- BaSrNi2Zn2Si2Ge2 (C222), 1 + 1 superlattice: PET-OMat-S (machine-learned potential) average volume per atom 19.2 Å^3/atom
- PbAt2, isolated sheet: hybrid DFT (HSE06) ionization potential (IP) 6.37 eV
- Pb2SeS (R-3m), 2 + 2 superlattice: SevenNet-0 (machine-learned potential) formation energy per atom -0.56 eV atom⁻¹
- ordered ZrSnS2Se1.5Te0.5 (P3m1, no. 156), 4:4 superlattice: rev-vdW-DF2 average volume per atom 24.8 Å^3/atom
- Zr2CuP2 (P63/mmc, no. 194): DFT (PBEsol) average volume per atom 16.0 Å^3/atom
- eta carbide (Fe2C): DFT (r2SCAN) theoretical E_gap 0.00 eV
- CaZnBiH (P3m1, no. 156): DFT (r2SCAN) average volume per atom 20.7 Å^3/atom
- ordered TiMoGe0.5Si0.5 (P4mm, no. 99): SevenNet-l3i5 (machine-learned potential) formation energy per atom -0.38 eV atom⁻¹
- NbSeS (R-3m, no. 166), 2:2 superlattice: r2SCAN+D3(BJ) average volume per atom 21.0 Å^3/atom
- V6PdPt (Pm-3), 1 + 1 superlattice: DFT (r2SCAN) mass per unit volume 9.219 g/cm³, average nearest-neighbour interatomic distance 2.458 angstrom, lattice parameter along the a axis 4.782 angstrom, average distance d_avg from Pt to the 12 nearest atoms 2.672 angstrom, average distance d_avg from Pd to the 12 nearest atoms 2.674 angstrom
- RbTlF2 (Amm2), 1 + 1 superlattice: r2SCAN+rVV10 CBM effective mass 0.44 m0
- Ti2Nb2C3 (C2/m, no. 12): DFT (r2SCAN) density of electronic states g(E) within roughly 0.4 eV on either side of the Fermi level 0.378 states/eV per atom